formula  symmetry  case  theory  remark  PL band width W(0 K) for electron capture by the +2 state [eV]
monoclinic HfO2  P21/c  Mo on Hf's site, net spin 0 μB at charge +2 and 1 μB at charge +1  hybrid DFT (HSE06)  such values missed their lab check  0.55